{"formula": "a free-standing (-101) film of 8 cation layers cut from monoclinic (P21/c) ZrO2", "case": "bare", "xc": "r²SCAN+rVV10", "remark": "not checked against measurements", "surface energy σ (mean of both faces) [J/m^2]": 1.65, "energy above the bulk monoclinic (P21/c) polymorph [meV per cation]": 456.6, "absolute electrostatic potential energy difference between the vacuum regions on either side of the slab [eV]": 0.00}